{"formula": "Ti5WCo4", "sg": "P4/mmm", "case": "(110)-oriented surface, 6.4 Å thick film", "xc": "PBEsol", "mean density of states in a window of roughly ±0.2 eV centred on E_F [states/eV per atom]": 0.998}
{"formula": "V3Ru", "sg": "Cmcm", "case": "(001)-oriented surface, 4.2 Å thick film", "xc": "HSE03", "mean density of states in a window of roughly ±0.2 eV centred on E_F [states/eV per atom]": 1.004}
{"formula": "CoPt2", "sg": "I4/mmm", "xc": "GAM", "mean density of states in a window of roughly ±0.2 eV centred on E_F [states/eV per atom]": 0.891, "Fermi velocity averaged over the Fermi surface [10⁵ m/s]": 4.326, "spin polarization P close to the Fermi level [%]": -61.39, "largest atomic spin magnetic moment [Bohr magnetons]": 2.137}
{"formula": "Cr2Mn", "sg": "P-3m1", "xc": "BLYP", "mean density of states in a window of roughly ±0.2 eV centred on E_F [states/eV per atom]": 1.438, "Fermi velocity averaged over the Fermi surface [10⁵ m/s]": 3.182}
{"formula": "ErS", "sg": "Fm-3m", "xc": "SCAN+rVV10", "remark": "not the ground state", "mean density of states in a window of roughly ±0.2 eV centred on E_F [states/eV per atom]": 3.361, "Fermi velocity averaged over the Fermi surface [10⁵ m/s]": 0.761, "spin polarization P close to the Fermi level [%]": -92.79, "largest atomic spin magnetic moment [Bohr magnetons]": 2.575}
{"formula": "Sb3Se4", "sg": "R-3m", "case": "two-dimensional structure, 2-layer slab", "xc": "rVV10", "mean density of states in a window of roughly ±0.2 eV centred on E_F [states/eV per atom]": 0.402}
{"formula": "Ti4GeC2Bi", "sg": "P-6m2", "case": "(11-20) surface, 6.3 Å film", "xc": "r²SCAN", "mean density of states in a window of roughly ±0.2 eV centred on E_F [states/eV per atom]": 0.642}
{"formula": "LaUAs2", "sg": "P4/mmm", "case": "(110)-oriented surface, 8.8 Å thick film", "xc": "HSE06", "mean density of states in a window of roughly ±0.2 eV centred on E_F [states/eV per atom]": 0.154, "spin polarization P close to the Fermi level [%]": 70.24, "largest atomic spin magnetic moment [Bohr magnetons]": 2.527}
{"formula": "Ga8Al3", "sg": "C2/m", "case": "(100) surface, 4.3 Å film", "xc": "HSE06", "remark": "doubtful", "mean density of states in a window of roughly ±0.2 eV centred on E_F [states/eV per atom]": 0.411}
{"formula": "Ta3Nb4Rh", "case": "(110)-oriented film, thickness of about 9 Å, with substitution of the outermost Nb by V", "xc": "HISS", "mean density of states in a window of roughly ±0.2 eV centred on E_F [states/eV per atom]": 0.530, "spin polarization P close to the Fermi level [%]": 0.75, "largest atomic spin magnetic moment [Bohr magnetons]": 2.497}
{"formula": "Hf2Co3Si4", "sg": "P2_1/c", "case": "(001)-oriented surface, 4.8 Å thick film", "xc": "r²SCAN", "mean density of states in a window of roughly ±0.2 eV centred on E_F [states/eV per atom]": 0.667}
{"formula": "Sc6Sn2N", "sg": "Fm-3m", "case": "(111)-oriented surface, 10.3 Å thick film", "xc": "r²SCAN", "mean density of states in a window of roughly ±0.2 eV centred on E_F [states/eV per atom]": 1.186}
{"formula": "NbAu2", "sg": "Cmcm", "case": "(001) surface, 12.0 Å film", "xc": "HSE06", "mean density of states in a window of roughly ±0.2 eV centred on E_F [states/eV per atom]": 0.384}
{"formula": "In3Ga2Sn2", "sg": "C2/m", "xc": "PBEsol", "remark": "doubtful", "mean density of states in a window of roughly ±0.2 eV centred on E_F [states/eV per atom]": 0.428}
{"formula": "heazlewoodite-type Ni3Se2", "case": "(0001)-oriented surface, 19.0 Å thick film", "xc": "v2-sregTM", "mean density of states in a window of roughly ±0.2 eV centred on E_F [states/eV per atom]": 0.630}
{"formula": "Nb2Co2In", "sg": "P4/mbm", "xc": "LDA", "mean density of states in a window of roughly ±0.2 eV centred on E_F [states/eV per atom]": 0.747}